DFT results

1. B3P2As (space group Imm2), Sn substituting for As, 1 in 5: PET-OMat-S (machine-learned potential) substitution energy 2.24 eV